Computed values

TaNb₃Ni₄Ga₄ (P4̄3m, cubic) by rSCAN (remark: doubtful: it includes the strain energy of another functional's geometry) => ΔH_mix relative to TaNiGa (F4̄3m) and NbNiGa (F4̄3m) -0.206 meV atom⁻¹